Simulation summary

[r²SCAN] amorphous InGaZnO4 quenched at 270 K/ps, Zn atom (neighbours O at 1.91, 1.95 and 2.00 Å; H at 1.69 Å; nearest metal Zn at 3.02 Å; 1.69 Å from the defect) at an O vacancy holding one H (charge -1; as H on metal; the missing O was bonded to 2 In and 2 Zn; nearest metals Zn at 1.7 Å, Zn at 1.9 Å, In at 2.7 Å, In at 2.7 Å and Ga at 3.2 Å) (remark: not checked against measurements; a learned potential made the glass; metals trap two of the electrons, and in HSE06 such forms are almost never as stable as charge +1; includes a lasting rearrangement of the glass; without the cell's charged background, about 0.2 eV higher per unit of positive charge; with the core hole its sign may differ): initial-state Zn 1s binding-energy shift (relative to its element's mean in the defect-free film) = 0.45 eV, initial-state Zn 1s binding-energy shift (relative to the same atom without the defect) = 0.98 eV